Computed values

[r2SCAN+rVV10] single Nb atom on freestanding pristine monolayer TiS2 in the 1T phase (remark: not checked against measurements; a trap on the path costs more to leave): barrier to pass through the sheet from where it lands = 1.20 eV
[RPBE on r2SCAN+rVV10 geometries] free-standing h-BN monolayer with one B vacancy, the 3 atoms bordering it swapped for O, plus one Sc adatom (remark: not checked against measurements): barrier to pass through the sheet from where it lands = 1.94 eV
[HSE06+rVV10 on r2SCAN+rVV10 geometries] single V atom on freestanding 1H-MoSe2 monolayer with one Se vacancy in the top Se layer (remark: not checked against measurements; from below, a trap on the path costs more to leave): barrier to pass through the sheet from where it lands (from above) = 2.93 eV, barrier to pass through the sheet from where it lands (from below) = 1.08 eV
[RPBE on r2SCAN+rVV10 geometries] W single atom on pristine GaSe monolayer, free-standing (remark: not checked against measurements; the top is a crossing of two electronic states; a trap on the path costs more to leave): barrier to pass through the sheet from where it lands = 0.34 eV
[HSE06+rVV10 on r2SCAN+rVV10 geometries] one Nb atom on suspended single-layer h-BN with a 21.8° tilt GB made of 5-7 rings, B-B bonded (remark: not checked against measurements; assumes that the spin changes freely): barrier to pass through the sheet from where it lands (from above) = 2.77 eV, barrier to pass through the sheet from where it lands (from below) = 2.80 eV
[RPBE on r2SCAN+rVV10 geometries] Cu adatom on monolayer 1H-MoS2 (free-standing, one S vacancy in the upper face) under 2% biaxial tension (remark: not checked against measurements): barrier to pass through the sheet from where it lands (from above) = 4.02 eV, barrier to pass through the sheet from where it lands (from below) = 2.95 eV
[RPBE on r2SCAN+rVV10 geometries] one Ag atom on free-standing monolayer 1H-WSe2 with one W vacancy (remark: not checked against measurements; leaving the opening costs more): barrier to pass through the sheet from where it lands (from above) = 0.03 eV, barrier to pass through the sheet from where it lands (from below) = 0.03 eV
[RPBE on r2SCAN+rVV10 geometries] isolated Cr atom on substrate-free 1T-TiS2 single layer with a cross-layer S vacancy pair on nearest-neighbour top and bottom sites (remark: not checked against measurements; the empty opening is metastable; assumes that the spin changes freely): barrier to pass through the sheet from where it lands = 1.22 eV